Calculated properties

## BeCd2O3 in Cmc21, (110) surface, 10.0 Å film
HSE12 results
computed lowest direct bandgap: 2.308 eV

## Cs₂MgBr₄(100) surface in I4/mmm, 13.4 Å thick film
HSE06 results
computed lowest direct bandgap: 4.776 eV

## BeZn₂Te₃, film, in (100) orientation,, slab thickness ca. 8 Å, Miller indices {110} referred to the underlying cubic lattice
r2SCAN results
computed lowest direct bandgap: 2.426 eV

## Mg2Zn2S3Te in Cm, (010) surface, 6.0 Å film
HSE12 results
computed lowest direct bandgap: 3.656 eV

## calcium hexafluorotitanate (CaTiF₆) in Fm-3m, (001) face, 8.2 Å thick film
r²SCAN+D3(BJ) results
computed lowest direct bandgap: 5.371 eV

## K₂HOBr(100) surface in P2₁/m, 6.3 Å thick film
HISS+SOC results
computed lowest direct bandgap: 5.287 eV

## In₂ZrF₆ in C2/m
LDA results
computed lowest direct bandgap: 3.512 eV

## ThOI₂ in R3m, isolated sheet, 1-layer
r²SCAN+D3(BJ) results
computed lowest direct bandgap: 1.993 eV